Within r2SCAN with semicore states, a Ga atom (bonded to 4 O at 1.82 to 1.88 Å) in a-In–Ga–Zn–O with cation ratio In:Ga:Zn = 1:1:4 (melt-quench model no. 5, without defects) (remark: such values missed their lab check; a learned potential made the glass) is found to have a quadrupole coupling C_Q of ⁷¹Ga of 11.2 MHz. A Cl atom (bonded to Al; one of 3 alike) of intact adsorbed AlCl3 on amorphous Si3N4 with 4.3 F and 4.3 NH per nm² (coverage 0.86 per nm²) was studied in HSE06 ΔSCF on r2SCAN+rVV10 geometries (remark: not checked against measurements; one small patch, and a learned potential made the glass; the surface is metastable, as it has a lower form), where its core-level Cl 2p3/2 binding-energy shift (relative to Cl bonded to Al in gaseous AlCl3) equals -2.74 eV.